First-principles data

Compound, Symmetry, Case, Theory, Remark, Result
Pt₂YSrP₂, P-3m1, "neutral V_{Y} center, 24-atom cell", r²SCAN, -, average outward breathing displacement of the defect's nearest neighbours -0.014 angstrom; largest displacement magnitude among host-lattice atoms 0.036 angstrom
Zr4AgZn, P4/mmm, "neutral Zn-on-Zr antisite (13-fold site), 24-atom cell", BEEF-vdW, -, density of states N(E) averaged over approximately EF ± 0.4 eV 0.782 states/eV per atom
ordered Hf₀.₇₅Ti₀.₂₅NiSi, P-43m, -, GGA-PBEsol, -, effective mass of electrons 0.65 m_e
MgBe2Zn2S5, R3m, "Al substituting for Zn (site 2 of 2), 1 in 6", DD-r2SCANH, doubtful, total magnetization of the cell 0.000 μ_B; max. atomic spin moment ms 0.000 μ_B
CdBeO₂ (110), I-42d, 9.8 Å film, HSE03, -, EA 3.68 eV
Ti₂Hf₅C₇, P-1, "neutral V_{Hf} center (site 3 of 3), 42-atom cell", r²SCAN, -, average outward breathing displacement of the defect's nearest neighbours 0.123 angstrom; largest displacement magnitude among host-lattice atoms 0.134 angstrom
RhNb (101), P4/mmm, 11.4 Å film, r²SCAN, "doubtful: the cells may differ in a second way, such as a distortion that only some of them made, so their differences needn't come from the stated change", work function Φ 4.25 eV
Al₉Ag₂Ca₃, C2/m, "Hg_{Al} center (8-fold site), 1 in 18", r²SCAN, -, lattice parameter a 13.57 angstrom; unit cell dimension b 9.963 angstrom; lattice parameter c 4.431 angstrom; ⟨d⟩ from the doped site to its 8 NNs 2.922 angstrom; volumetric strain based on volume per atom 1.041 %